Simulation summary

Q: What does DFT (r2SCAN) give for KSbO2 (C2/c) (for T = 300 K)?
A: The lattice component of thermal conductivity (κ_l) is 2.0 W m-1 K-1, the lattice thermal conductivity without isotope scattering is 2.0 W m-1 K-1, the lattice thermal conductivity at a grain size of 100 nm is 1.5 W m-1 K-1, the lattice thermal diffusivity is 1.1 mm²/s, the volumetric heat capacity at constant volume is 1.86 MJ/(m³ K) and the specific-heat-weighted anharmonic phonon linewidth in percent of frequency is 4.8.

Task: estimate the DFT (r2SCAN) result for RbLaO2 (R-3m) (for T = 300 K).
Answer: lattice component of thermal conductivity (κ_l) 4.4 W m-1 K-1, lattice thermal conductivity without isotope scattering 4.4 W m-1 K-1, lattice thermal conductivity at a grain size of 100 nm 3.6 W m-1 K-1, lattice thermal diffusivity 2.3 mm²/s, volumetric heat capacity at constant volume 1.90 MJ/(m³ K) and specific-heat-weighted anharmonic phonon linewidth in percent of frequency 3.2